## auricupride (AuCu3)
DFT-PBEsol results
lowest q = 0 optical phonon frequency ν_opt (minus sign if imaginary): 126.6 cm-1